At the DFT-r2SCAN level, WAlSe4 [C2/m] shows a formation energy per atom of -0.53 eV atom⁻¹.